Calculated properties

compound & symmetry & system & theory & remark & result & experiment \\
\hline
rubidium tetrafluoroborate & Pnma & - & HSE06 & - & electronic part of the relative permittivity (εel) 1.81; refractive index 1.34; Δn 0.003; R (below Eg) 0.022; electronic polarisability 4.59 Å³ per formula unit & refractive index 1.333 (at 589 nm) \\
C14H6AgN7O3 & Cm & mobile electrons & HSE06 with spin–orbit coupling & - & S at carrier concentration 1e+18 cm⁻³ and T = 300 K -694 μV/K; S at carrier concentration 1e+19 cm⁻³ and T = 300 K -496 μV/K; S at carrier concentration 1e+20 cm⁻³ and T = 300 K -299 μV/K; S at carrier concentration 1e+21 cm⁻³ and T = 300 K -114 μV/K & - \\
SrYAl3O7 & Cmm2 & - & r²SCAN & signs depend on the cell's orientation & second-order non-linear optical coefficient d32 0.31 pm/V; second-order non-linear optical coefficient d33 -0.28 pm/V; second-order non-linear optical coefficient d31 -0.23 pm/V & - \\
Sr2InWO6 & P2_1/c & - & r2SCAN+U & without LO-TO splitting & highest Γ-point phonon frequency 804 cm^-1 & - \\